First-principles data

- orthorhombic YAuOSe (space group #67): rev-vdW-DF2 (remark: doubtful) harmonic mean of the directional hole effective masses 0.309 m_0
- cubic Eu-Mg-Zn-Al compound EuMgZnAl (space group #216), at a pressure of 1.5 GPa: DFT-r2SCAN atomic volume 21.0 Å3/atom
- tetragonal Cu2SnGeAs4 (space group #82): optPBE-vdW atomic volume 23.8 Å3/atom
- trigonal barium strontium titanium oxide Ba2SrTi3O9 (space group #156): OFR2 effective mass of electrons 0.83 m_0